Computed values

## H-Si(110) with one Si-H bond on each topmost Si atom, recoil ejection of H from the surface, kick 50° from the outward normal at a random open azimuth to the H atom, which has 1 H-Si bond to the surface and is outermost, 1.25 nm² cell at 0 K
r²SCAN results
remark: Bader's method divides the host's own bonds unreliably
mean Bader charge on the bonded Si neighbors before the kick: 0.54 e